{"formula": "rhombohedral Cu2Al5", "sg": "#166", "case": "Al-site Ga (next to 12 Al), 1 in 35", "xc": "PBEsol", "density of states within about 0.4 eV of the Fermi level [states/eV per atom]": 0.352}
{"formula": "LiGaO2", "sg": "R3m", "xc": "HSE06", "calculated band gap [eV]": 2.52, "expt.": "LiGaO2 (orthorhombic, Pna21): band gap 5.6 eV"}
{"formula": "SnGeSb4Te8", "sg": "C2/m", "xc": "LDA", "remark": "doubtful: the gap is so narrow that the bands may be inverted", "electron effective mass [electron masses]": 0.11}
{"formula": "tetragonal ScSnTe(100) slab", "sg": "#129", "case": "10.1 Å film", "xc": "LDA", "surface energy [J/m²]": 0.98}
{"formula": "cubic MgO2", "sg": "#205", "case": "Mg-site Pb, 1 in 16", "xc": "MACE-MPA-0 (machine-learned potential)", "substitution energy [eV]": 3.51}
{"formula": "orthorhombic LaZnAl", "sg": "#62", "case": "neutral Al vacancy, 24-atom cell, from the pure elements", "xc": "MACE-MPA-0 (machine-learned potential)", "formation energy [eV]": 1.45}
{"formula": "rhombohedral SrTl2S2", "sg": "#166", "xc": "DD-r2SCANH", "calculated band gap [eV]": 2.44}
{"formula": "trigonal GaAl5P2As4", "sg": "#156", "case": "neutral Al vacancy (site 4 of 5), 48-atom cell", "xc": "r2SCAN", "remark": "doubtful: the moment doesn't fit the electron count, so bands are partly filled on this k-mesh", "calculated widest gap near the Fermi level [eV]": 1.144, "calculated gap between filled and empty levels [eV]": 0.000}
{"formula": "cubic NbPtNi4", "sg": "#216", "xc": "r2SCAN", "formation energy [eV per atom]": -0.36}
{"formula": "NaSO2", "sg": "P2/c", "case": "(001) surface, 11.5 Å film", "xc": "PBEsol", "surface energy [J/m²]": 0.47}
{"formula": "monoclinic V2Co3Ni", "sg": "#5", "xc": "r2SCAN", "remark": "doubtful", "density [g/cm³]": 8.217, "mean distance to the nearest neighbour [Å]": 2.480, "lattice constant a [Å]": 4.318, "lattice constant b [Å]": 7.669, "lattice constant c [Å]": 4.318, "β of the conventional cell [°]": 107.5}
{"formula": "D019 Ti3In", "sg": "#194", "xc": "HSE12s", "density of states within about 0.4 eV of the Fermi level [states/eV per atom]": 0.754}
{"formula": "orthorhombic NbRhNi(010) slab", "sg": "#38", "case": "3.6 Å film", "xc": "r2SCAN", "mean distance to the nearest neighbour [Å]": 2.416, "distance between the film's outermost nuclei [Å]": 2.698, "shortest distance between two atoms [Å]": 2.337}
{"formula": "N2S3Cl2", "sg": "P21", "case": "sheet, 3 layers", "xc": "r2SCAN+D4", "electron effective mass [electron masses]": 1.03}
{"formula": "hexagonal SrCo2Ga9", "sg": "#191", "case": "Co-site Pd, 1 in 4", "xc": "rVV10", "density of states within about 0.4 eV of the Fermi level [states/eV per atom]": 0.302}
{"formula": "cubic Zr4N", "sg": "#221", "case": "N-site O, 1 in 8", "xc": "r2SCAN+rVV10", "density of states within about 0.4 eV of the Fermi level [states/eV per atom]": 0.795}